{"formula": "orthorhombic ordered In0.75Al0.25P0.75Sb0.25", "sg": "Amm2", "case": "neutral point defect In_Sb, 32-atom supercell, referenced to the pure elements", "xc": "GGA-PBE", "defect formation energy [eV]": 2.0}
{"formula": "cubic TiNbCo4", "sg": "F-43m", "case": "neutral point defect V_Ti, supercell of 24 atoms", "xc": "GGA-PBEsol", "density of states within about 0.4 eV of the Fermi level [states/eV per atom]": 1.410, "spin polarisation near the Fermi level [%]": -6.31}
{"formula": "FeB-type TiSi", "sg": "Pnma", "xc": "DFT-LDA", "energy of formation [eV/atom]": -0.9, "observed": "formation enthalpy = -159 kJ/mol"}
{"formula": "tetragonal YSc2InN4", "sg": "I4/mmm", "case": "neutral point defect V_Y, supercell of 32 atoms", "xc": "HSE", "calculated widest gap near the Fermi level [eV]": 0.657, "calculated gap between filled and empty levels [eV]": 0.000, "net spin moment of the cell [μB]": 3, "largest spin moment on one atom [μB]": 0.360}
{"formula": "orthorhombic VWN2", "sg": "Imm2", "case": "(1 0 0) face, 5.6 Å slab", "xc": "GGA-PBEsol", "work function [eV]": 4.5}
{"formula": "γ-tellurium(IV) oxide", "sg": "P212121", "case": "(0 0 1) face, 8.8 Å slab", "xc": "GGA-PBE", "mean distance to the nearest neighbour [Å]": 1.882, "distance between the film's outermost nuclei [Å]": 8.606, "shortest distance between two atoms [Å]": 1.814}
{"formula": "cubic LiBeIrCu", "sg": "F-43m", "case": "(1 1 0) face, 9.8 Å slab", "xc": "GGA-PBE", "work function [eV]": 3.7}
{"formula": "rhombohedral Li2NbBiO6", "sg": "R-3", "case": "(11-20) face, 5.2 Å slab", "xc": "r²SCAN", "electron affinity [eV]": 5.4}
{"formula": "trigonal Mg2AsI", "sg": "P3m1", "case": "neutral point defect V_As, 36-atom supercell, referenced to the pure elements", "xc": "MACE-MPA-0+D3(BJ) (machine-learned potential)", "defect formation energy [eV]": 3.1}
{"formula": "monoclinic NaSb", "sg": "P21/c", "xc": "GGA-PBE", "calculated smallest direct gap [eV]": 0.585, "observed": "band gap = 0.82 eV"}
{"formula": "monoclinic KLaPdO3", "sg": "C2/m", "xc": "revPBE", "calculated band gap [eV]": 0.4}
{"formula": "tetragonal indium monobismuthide (InBi)", "sg": "P4/nmm", "case": "(1 0 0) face, 7.3 Å slab", "xc": "GGA-PBE", "remark": "doubtful: it includes the strain energy of another functional's geometry", "surface energy [J/m2]": 0.3}
{"formula": "trigonal ordered In0.5Ga0.5S0.5Se0.5", "sg": "P3m1", "case": "neutral point defect V_Ga (next to 1 Ga and 3 S), 32-atom supercell, referenced to the pure elements", "xc": "PBE+D3(BJ)", "remark": "doubtful", "defect formation energy [eV]": 3.0}
{"formula": "monoclinic gallium sesquioxide", "case": "(1 0 0) face, 6.1 Å slab", "xc": "HSE06@PBE", "calculated band gap [eV]": 3.7, "observed": "bulk Ga2O3 (β, C2/m): optical gap = 4.7 eV (single crystal, (100) face, UV transmission)"}
{"formula": "WMo3S8", "sg": "P-6m2", "case": "neutral W-on-Mo antisite (site 1 of 2), 48-atom cell, from the pure elements", "xc": "PET-OMat-S (machine-learned potential)", "remark": "doubtful: it includes the strain energy of another functional's geometry", "defect formation energy [eV]": 0.2}
{"formula": "tetragonal Mg3MnTe4", "sg": "P-4m2", "case": "neutral point defect H_i, supercell of 32 atoms", "xc": "HSE", "calculated widest gap near the Fermi level [eV]": 2.200, "calculated gap between filled and empty levels [eV]": 2.200, "net spin moment of the cell [μB]": 1, "largest spin moment on one atom [μB]": 4.346}
{"formula": "monoclinic InAlO3", "sg": "C2/m", "case": "(1 0 0) face, 6.4 Å slab", "xc": "DFT-LDA", "electron affinity [eV]": 4.7}
{"formula": "rutile SnO2", "sg": "P42/mnm", "case": "(100) surface, 4.8 Å film", "xc": "HSE06@PBE", "calculated smallest direct gap [eV]": 3.353, "observed": "bulk SnO2 (P42/mnm): band gap = 3.5 eV (approximate)"}
{"formula": "hexagonal ordered Ta0.5Nb0.5C", "sg": "P-6m2", "xc": "GGA-PBEsol", "lattice constant a [Å]": 3.689, "lattice constant c [Å]": 4.383}
{"formula": "rhombohedral ordered MnS0.5Se0.5", "sg": "R-3m", "case": "neutral point defect Se_S, 28-atom supercell, referenced to the pure elements", "xc": "GGA-PBEsol", "defect formation energy [eV]": 0.5}
{"formula": "monoclinic ordered InTe0.5S0.5", "sg": "Cm", "xc": "r2SCAN+D4", "volume [Å³/atom]": 31}
{"formula": "CoPt2Ni", "sg": "Pmmm", "case": "(110) surface, 4.3 Å film", "xc": "BLYP", "net moment [μB/atom]": 0.9}
{"formula": "rhombohedral PtTe", "sg": "R-3m", "case": "neutral point defect V_Te, supercell size: 28 atoms, chemical potential limit: Pt-rich", "xc": "r2SCAN+rVV10", "remark": "doubtful: it includes the strain energy of another functional's geometry", "defect formation energy [eV]": 1.7}
{"formula": "AgCuSn", "sg": "I4/mmm", "case": "(100) surface, 6.2 Å film", "xc": "PET-OMat-S (machine-learned potential)", "remark": "doubtful: the cells may differ in a second way, such as a distortion that only some of them made, so their differences needn't come from the stated change", "surface energy [J/m2]": 0.7}
{"formula": "BaNi2As2", "sg": "C2/m", "case": "(001) surface, 3.9 Å film", "xc": "r²SCAN", "work function [eV]": 4.5}
{"formula": "HfVO4", "sg": "P21", "case": "(001) surface, 14.9 Å film", "xc": "HSE", "largest spin moment on one atom [μB]": 0.844}
{"formula": "triclinic Ga2Se2S", "sg": "P1", "xc": "HSE06@PBE", "calculated band gap [eV]": 1.9}
{"formula": "hexagonal zirconium(III) nitride (ZrN)", "sg": "P63/mmc", "xc": "GGA-PBEsol", "density of states within about 0.4 eV of the Fermi level [states/eV per atom]": 0.269}
{"formula": "monoclinic ordered Sb2Se1.5Te1.5", "sg": "Pm", "case": "point defect As_Te (site 1 of 3), 1 in every 12 substituted", "xc": "DFT-LDA", "remark": "doubtful: it includes the strain energy of another functional's geometry", "substitution energy [eV]": 0.5}
{"formula": "Mo3ReS8", "sg": "Imm2", "case": "neutral Re-on-Mo antisite (site 1 of 2), 24-atom cell", "xc": "PBE+D3(BJ)", "remark": "doubtful", "density of states within about 0.4 eV of the Fermi level [states/eV per atom]": 0.365}
{"formula": "CdGeBr6", "sg": "R3", "case": "sheet, 2 layers", "xc": "DFT-LDA", "ionization energy [eV]": 6.8}
{"formula": "monoclinic ordered MoSi0.5Ge0.5", "sg": "P21", "case": "(1 0 0) face, 14.8 Å slab", "xc": "GGA-PBE", "density of states within about 0.2 eV of the Fermi level [states/eV per atom]": 0.725}